Computed values

DFT (PBEsol) predicts that Hf2NbN3 (P-3m1) (on the lattice of Hf2ZrN3) has a calculated electronic band gap of 0.00 eV.